compound  space group  theory  remark  B0 [GPa]
Ag3In2  P-3m1, #164  MACE-MPA-0 (machine-learned potential)  -  57
CdIn2O4  P-42m  hybrid DFT (HSE06)  -  76
Al7P4Sb3  R3, #146  DFT (PBEsol)  -  70
KMgBiI6  P312, #149  MACE-MPA-0 (machine-learned potential)  -  9
FePd2Ni6  C2/m, #12  PET-OMat-S (machine-learned potential)  -  165
V2NbCu3  P4/mmm, #123  SevenNet-0 (machine-learned potential)  -  140
Ga5AlSb3As3  P3m1, #156  DFT (PBEsol)  -  58
Sc5OsPd4  P4/mmm, #123  hybrid DFT (HSE06)  -  126
VCu3  P6_3/mmc, #194  hybrid DFT (HSE06)  not the ground state  114
Mg4Cu2S5O  C2/m  SevenNet-0 (machine-learned potential)  -  61
Ni6InO8  Fm-3m, #225  MACE-MPA-0 (machine-learned potential)  -  86
NbB12  Fm-3m, #225  PET-OMat-S (machine-learned potential)  -  234